the reaction Rh(C2H4)2(Cp)* → Rh(C2H4)(Cp)* + C2H4* on Rh(211) precovered with 7.9 NH per nm² (supercell area of 1.78 nm²) was studied in harmonic transition-state theory on optB88-vdW//rev-vdW-DF2 (remark: the same calculation in rev-vdW-DF2 missed its lab check on clean surfaces' barriers; the layer rearranges into a higher form than its reference, and a lower one may exist; any barrier to entering the layer is left out; may be too fast, as any rise to the separated fragments isn't counted), where its log10 of the reactive uptake coefficient at 300 °C, excluding site blocking by the layer equals -6.7.